At the PET-OMAD-S (machine-learned potential) level, a neutral Te-on-Ni antisite in NiAs-type NiTe (P63/mmc) (under +0.5% of biaxial strain in the (0001) plane, 32-atom cell, Te-rich) shows a formation energy E<sub>f</sub> of 2.52 eV.

At the DFT-PBEsol level, Cu<sub>3</sub>Sn (P6<sub>3</sub>/mmc) shows a formation energy from the elements of -0.02 eV/atom. Measurements on Cu3Sn (ε) find a formation enthalpy of -30 kJ/mol, or -0.0777 eV/atom.

At the DFT-PBEsol level, Hg substituting for Li in LiH (Fm-3m) (1 in 27) shows a lattice parameter a of 4.042 Å, an average distance from the dopant site to its 6 nearest neighbors of 2.224 Å and a relative change in volume per atom of 4.451 %.

At the DFT (LDA) level, a neutral O vacancy in rutile VO2 (P42/mnm) (24-atom cell) (remark: doubtful) shows a net spin magnetisation per cell of 2.983 μ_B.